TmNiGe in Pnma / r2SCAN (remark: 4f levels left out) / calculated VBM–CBM gap 0.0 eV